Simulation summary

compound; symmetry; case; functional; work function Φ [eV]
Pd4Cu3; C2/m; (111) surface; r2SCAN meta-GGA; 5.0